Simulation summary

Q: What does r²SCAN give for the (11-20) surface of HfZr2TiN4 (P-6m2) (6.2 Å film)?
A: The E_vac − E_F is 3.77 eV.

Task: estimate the HSE result for a (010) film of Y2PtGa2 (about 8 Å thick (on the ordered crystal's own axes), with Ge for the outermost Ga).
Answer: E_vac − E_F 3.73 eV

Task: estimate the r²SCAN result for the CaPd₂Au₄ (101) surface (I4/mmm) (12.7 Å thick film).
Answer: E_vac − E_F 4.91 eV

Task: estimate the GGA-PBEsol result for the (110) surface of NbMo2Pt (Ama2) (6.1 Å film).
Answer: E_vac − E_F 4.29 eV

Task: estimate the EV93 result for the (100) surface of BaCu2P2 (P4/nmm) (6.3 Å film).
Answer: E_vac − E_F 3.26 eV

Task: estimate the GGA-PBEsol result for the BaAg₄Sb₂ (100) surface (P4₂/mnm) (4.2 Å thick film) (remark: doubtful).
Answer: E_vac − E_F 4.04 eV

Task: estimate the HSE result for the IrCo₄Al₅ (100) surface (Cmmm) (8.1 Å thick film).
Answer: E_vac − E_F 4.72 eV

Task: estimate the HSE result for the SrCa₂Au (010) surface (Pnma) (14.9 Å thick film).
Answer: E_vac − E_F 2.69 eV

Q: What does WC give for the CaPd₂InGa (100) surface (P4/nmm) (8.7 Å thick film)?
A: The E_vac − E_F is 3.89 eV.

Task: estimate the r²SCAN result for the Ta₂Fe₃Ga (101̄0) surface (P6₃/mmc) (4.2 Å thick film).
Answer: E_vac − E_F 4.19 eV

Task: estimate the HISS result for the (100) surface of Fe3Al (I4/mmm) (6.0 Å film) (remark: doubtful: the run may have ended in a false, metastable or unconverged electronic or spin state).
Answer: E_vac − E_F 4.57 eV

Task: estimate the HSE result for the Rh₃Pt₇ (100) surface (C2/m) (13.7 Å thick film).
Answer: E_vac − E_F 4.85 eV

Q: What does HISS give for the HgSn₃SbAs (010) surface (P2₁/m) (8.2 Å thick film)?
A: The E_vac − E_F is 4.34 eV.

Task: estimate the LDA result for the Co₂NiAl₃ (110) surface (P4/mmm) (8.0 Å thick film).
Answer: E_vac − E_F 4.94 eV

Q: What does vdW-DF2 give for the (10-10) surface of Mn3Rh2Pt (P-3m1) (11.1 Å film)?
A: The E_vac − E_F is 4.22 eV.

Q: What does MS-B86bl give for the Pd₂Au₂Ag₃ (001) surface (C2/m) (12.5 Å thick film)?
A: The E_vac − E_F is 4.24 eV.

Q: What does GGA-PBEsol give for Pb substituting for In in a sheet of InSbSe3 (25% Pb) (remark: doubtful)?
A: The E_vac − E_F is 5.21 eV.

Q: What does HSE give for the (100) surface of Sc4Bi2O (I4/mmm) (6.4 Å film)?
A: The E_vac − E_F is 3.31 eV.

Task: estimate the r²SCAN result for the (10-10) surface of RuRh2Ga3 (P-3m1) (11.0 Å film).
Answer: E_vac − E_F 4.52 eV

Task: estimate the LDA result for a (100) slab of lanthanum platinum borocarbide (LaPt₂B₂C) (I4/mmm) (9.6 Å thick film).
Answer: E_vac − E_F 4.46 eV

Task: estimate the r²SCAN result for a (101) film of Ta2Al (about 10 Å thick, with B for the outermost Al).
Answer: E_vac − E_F 3.61 eV

Task: estimate the GGA-PBEsol result for the (110) surface of NbMnIrAl (F-43m) (8.6 Å film).
Answer: E_vac − E_F 4.70 eV

Q: What does HSE03 give for the NiAu₃ (110) surface (P4/mmm) (6.1 Å thick film)?
A: The E_vac − E_F is 5.18 eV.

Task: estimate the r²SCAN result for a (110) film of CoV (thickness ~10 Å, Ru replacing the outermost Co atoms) (remark: doubtful).
Answer: E_vac − E_F 4.99 eV

Q: What does GGA-PBEsol give for the CrAl (110) surface (Imma) (8.6 Å thick film) (remark: doubtful)?
A: The E_vac − E_F is 4.24 eV.

Q: What does GGA-PBEsol give for a (010) film of Pt₂B (ca. 8 Å thick)?
A: The E_vac − E_F is 5.13 eV.

Task: estimate the WC result for the (001) surface of TiW2 (I4/mmm) (19.0 Å film).
Answer: E_vac − E_F 4.14 eV

Q: What does GGA-PBEsol give for the Ta₂W₄Mo (010) surface (Cm) (4.5 Å thick film)?
A: The E_vac − E_F is 4.63 eV.

Task: estimate the GGA-PBEsol result for the Pd₅Zn₄Al (110) surface (P4/mmm) (8.6 Å thick film).
Answer: E_vac − E_F 4.82 eV

Task: estimate the HSE result for the Ti₄C (101̄1) surface (R3̄m) (5.1 Å thick film).
Answer: E_vac − E_F 3.78 eV

Q: What does GGA-PBEsol give for the NbNi (110) surface (P4/mmm) (7.6 Å thick film)?
A: The E_vac − E_F is 4.24 eV.

Task: estimate the HSE result for the (100) surface of V4Pd (Fmmm) (7.7 Å film).
Answer: E_vac − E_F 3.81 eV